Computed values

- YCoAl5 in P4/mmm: PBEsol incompressibility 99 GPa
- Ti2Co3NiSi4 in C222: HSE06 calculated electronic band gap 0.00 eV
- SrIrGaO6 in P312, (11-20) facet, 7.7 Å film: LDA density of electronic states g(E) within roughly 0.2 eV on either side of the Fermi level 0.460 states/eV per atom
- PtCuAl4 in C2/m, (100) facet, 20.2 Å film: HSEsol density of electronic states g(E) within roughly 0.2 eV on either side of the Fermi level 0.313 states/eV per atom
- VFe2Pt3 in P4/mmm: PBEsol elastic stiffness constant C13 169.1 GPa, elastic stiffness constant C33 376.8 GPa, elastic stiffness constant C44 144.4 GPa, largest atomic spin magnetic moment 2.882 Bohr magnetons, VRH Poisson's ratio 0.278, longitudinal sound velocity vl (polycrystalline) 5.163 km/s
- Ta3V in Fm-3m, (110) facet, 9.1 Å film: LDA surface energy γ 2.83 J m-2
- SrNiAl2 in Cmcm, substitutional silicon impurity at the aluminum site, 1 in 16: r2SCAN substitutional energy -0.30 eV
- InTaOBr4 in C2, isolated sheet, 4 layers: TASK calculated electronic band gap 1.60 eV
- Au2Zn2In in P4/mbm, (100) facet, 7.8 Å film: r²SCAN+SOC calculated electronic band gap 0.00 eV
- In5PAs4 in I4/mmm, (110) facet, 11.2 Å film: r2SCAN avg. NN distance rNN 2.755 Å, separation of the film's two opposite outermost atomic planes 8.669 Å, shortest interatomic contact 2.672 Å
- GaAl2B2As5 in R3m, Pb substituting for Ga, 1 in 4: LDA (remark: doubtful: the moment doesn't fit the electron count, so bands are partly filled on this k-mesh) calculated HOMO-LUMO gap 0.000 eV
- Ba3Ca in P4/mmm: PET-OMAD-S (machine-learned potential) volume per atom 53.3 Å³/atom
- HfSSe, isolated sheet: MS2 electron affinity 5.03 eV
- Cs3GeF7 in P4/mbm, neutral cesium vacancy (6-fold site), 44-atom cell: PBEsol total magnetic moment per cell 1 Bohr magnetons, largest atomic spin magnetic moment 0.292 Bohr magnetons
- Ta5W4Ru, film, in (110) orientation,, about 9 Å thick: PBEsol density of electronic states g(E) within roughly 0.2 eV on either side of the Fermi level 0.787 states/eV per atom
- YAuO in P4/nmm: r2SCAN unit-cell edge length a 3.852 Å, c-axis lattice parameter 7.204 Å, ρ 9.377 g cm⁻³, avg. NN distance rNN 2.472 Å, shortest interatomic contact 2.223 Å
- delafossite ScCuO2 in R-3m, Te substituting for Cu, 1 in 7: r2SCAN substitutional energy 1.06 eV
- KNaMoO2F4 in P4/nmm: PBEsol+DMFT largest persistent d-electron local moment in the paramagnet 0.043 Bohr magnetons, max. instantaneous d moment 1.449 Bohr magnetons
- MgSc2ZrO in P2/m, F substituting for O, 1 in 6: HSE06 density of electronic states g(E) within roughly 0.4 eV on either side of the Fermi level 0.517 states/eV per atom
- CdHgS2 in Pmc2_1, substitutional tellurium impurity at the sulfur site (site 2 of 2), 1 in 16: MACE-MPA-0+D3(BJ) (machine-learned potential) substitutional energy 0.64 eV
- Pd8CdAu7Bi2 in Cm: PBEsol ΔHf -0.15 eV/atom
- NdAgSn in P6_3mc: v2-sregTM net magnetization 1.10 μB/atom
- Sn2Se3 in P-3m1: optB88-vdW ΔHf -0.36 eV/atom
- Zr3Ir2AuAl3 in P-62m, (10-10) facet, 6.3 Å film: PBEsol WF 4.08 eV